HfIr₂Mn (Fm-3m, cubic); DFT-PBE; mass per unit volume 15.98 g/cm3; energy above the convex hull of competing phases 70 meV atom⁻¹; atomization energy per atom 6.81 eV per atom; density of states at the Fermi level 0.23 per eV per atom
Li2CoSiO4 (I-4), double counting: following, kelvin: 1200; PBEsol+DMFT at 1200 K, paramagnetic; PM-state E_gap (DMFT) 4.6 eV; largest long-lived local moment of the paramagnet along a single axis from dynamical mean-field theory 2.9 μ_B; largest equal-time local moment along one axis in DMFT 2.90 μ_B
InIrSn (P4/nmm, tetragonal), nonmagnetic calculation; DFT (r2SCAN); atomic volume 21.4 A^3/atom
HfOSe (P4/nmm, tetragonal), start: r²SCAN; GW (G0W0@r²SCAN); computed Eg 1.91 eV
LaTa2O5N (P4/mmm); DFT (r2SCAN); mass per unit volume 7.88 g/cm3; energy above the convex hull of competing phases 104 meV atom⁻¹; atomization energy per atom 7.28 eV per atom
In₄O₇Rb₂ (P-31m, trigonal); DFT (r2SCAN); lightest principal electron mass 0.27 mₑ; heaviest principal electron mass 0.32 mₑ; electron density-of-states effective mass 0.28 mₑ; vertical energy gap from the conduction band edge to the next band up 3.38 eV; smallest vertical gap to the next band up among states near the conduction band edge 3.19 eV; minimum eigenvalue of the hole effective-mass tensor 2.96 mₑ
HfIr₂Si₂W (P2₁/m, monoclinic); DFT (r2SCAN); formation energy per atom -0.80 eV per atom
Cl₂Cu₃H₆HgO₆ (R-3m, rhombohedral), kelvin: 600; PBEsol+DMFT on the frontier bands at 600 K, paramagnetic; PM-phase bandgap Eg with the frontier bands treated in DMFT 2.2 eV; persistent local magnetic moment along one axis in the paramagnetic state (frontier-band DMFT) 1 μ_B; instantaneous on-site magnetic moment along a single axis from dynamical mean-field theory applied to the frontier bands 0.99 μ_B
Ba₂O₆SnZr (Fm-3m, cubic); the RPA on the volume (on PBEsol's orbitals); RPA atomic volume 14.38 A^3/atom
As₄MgMn₅ (Aea2, orthorhombic), transition: Néel; r²SCAN fit to orders; Néel temperature in the mean-field approximation from a fit to the energies of magnetic configurations 1309 K; Weiss temperature θ from a fit to spin-configuration energies -2263 K; magnon velocity from energy mapping 25.7 km/s
LuIrAl (Pnma); DFT-PBE; mass per unit volume 11.74 g/cm3; energy above the convex hull of competing phases -107 meV atom⁻¹; atomization energy per atom 5.94 eV per atom; density of states at the Fermi level 0.54 per eV per atom
C₂LuRu₂ (P-3m1, trigonal); DFT (r2SCAN); net spin moment 0.00 Bohr magnetons per atom
SrFeH8 (P4/nmm); hybrid DFT (HSE06); computed Eg (direct) 3.89 eV
LiBF4 (I-4); DFT (r2SCAN); K0 5 GPa
KNa2LiBe2F8 (P-3m1); DFT (r2SCAN); atomic volume 11.2 A^3/atom
Be₄N₄Si (P3m1, trigonal); DFT (r2SCAN); formation energy per atom -1.19 eV per atom
AlLi₂NiO₄ (Imma, orthorhombic); r²SCAN+U; formation energy per atom -2.19 eV per atom
KBa2ScTe4 (Cmmm); DFT (r2SCAN); mass per unit volume 4.61 g/cm3; energy above the convex hull of competing phases 74 meV atom⁻¹; atomization energy per atom 3.98 eV per atom
Cl₄K₂Mo (P4/mmm, tetragonal); r²SCAN+rVV10; mass per unit volume 2.67 g/cm3; energy above the convex hull of competing phases 53 meV atom⁻¹; atomization energy per atom 3.66 eV per atom
LiLuMgSe₃ (R3m, rhombohedral); r²SCAN+rVV10; net spin moment 0.00 Bohr magnetons per atom
HfLi₂S₃ (P2₁/m, monoclinic); rev-vdW-DF2; atomic volume 17.6 A^3/atom
InTe (Fm-3m); DFT (r2SCAN); mass per unit volume 6.66 g/cm3; energy above the convex hull of competing phases 90 meV atom⁻¹; atomization energy per atom 2.72 eV per atom; density of states at the Fermi level 0.46 per eV per atom [experimental value: InTe (I4/mcm): density 6.29 g/cm³ (298 K)]
AuHg₆Tb (Fm-3m, cubic); DFT (r2SCAN); mass per unit volume 13.69 g/cm3; energy above the convex hull of competing phases 186 meV atom⁻¹; density of states at the Fermi level 0.54 per eV per atom
Be₂H₇La (Cm, monoclinic); DFT (r2SCAN); formation energy per atom -0.34 eV per atom
KNi₂O₄ (R-3m, rhombohedral); DFT (r2SCAN) (remark: the magnetic order is undecided); net spin moment 0.00 Bohr magnetons per atom
K₂O₂Pt (Immm, orthorhombic); hybrid DFT (HSE06); computed Eg 3.60 eV
Cu₅O₁₀Sr₄ (P-1, triclinic); r²SCAN+rVV10; maximum on-site magnetic moment 0.62 μ_B; magnetisation μ0M 0.00 T; energy by which FM order is favored over the best competing order -7 meV per magnetic atom
Eu₆O₂PbSn (P4/mmm, tetragonal); DFT (r2SCAN); atomic volume 25.3 A^3/atom
BrCu₄I₃ (P-43m, cubic); hybrid DFT (HSE06); computed Eg 2.50 eV
LiNdO₂ (P-4m2, tetragonal); hybrid DFT (HSE06) (remark: 4f levels left out); computed Eg 4.94 eV
A15 HgZr₃; DFT (r2SCAN); mass per unit volume 9.04 g/cm3; energy above the convex hull of competing phases -70 meV atom⁻¹; atomization energy per atom 4.60 eV per atom; density of states at the Fermi level 0.73 per eV per atom
Bi₂CaK₂Sr (P-4m2, tetragonal); DFT-PBE; formation energy per atom -0.69 eV per atom